{"compound": "As2Se3 in non-crystalline form", "system": "reaction As-Se + HF → As-F + H-Se of one molecule with one As-Se bond, at one 2.43 Å bond picked for a low product, with the attacked As bonded to 3 Se, and the leaving Se to 2 As at an angle of 88° to the bond, in the product", "method": "r2SCAN+rVV10", "remark": "a learned potential made the glass", "As–Se distance (attacked atom to leaving atom) [angstrom]": 4.21, "r(As_attacked–F_molecule) [angstrom]": 1.81, "internuclear distance r from the transferred H to the F of the attacking molecule [angstrom]": 2.04, "d(Se_leaving–H_transferred) [angstrom]": 1.48}